dried amorphous SiO2, with strained, exposed Si and 1.4 free OH per nm², C atom (bonded to 3 F and C) of intact adsorbed CF3COOH, coverage 0.69 per nm² | r2SCAN ΔSCF on r2SCAN+rVV10 geometries (remark: not checked against measurements; one small patch, and a learned potential made the glass; the surface is metastable, as it has a lower form; at best metastable, as a reacted form is lower; less sure, as electrons probably drifted into a level that the hole pulls down) | C 1s binding energy shift relative to C bonded to 3 F and C in gas-phase CF3COOH: 0.69 eV | core-hole screening contribution to the C 1s binding energy shift with respect to C bound to 3 F and another C in gaseous CF3COOH: -0.78 eV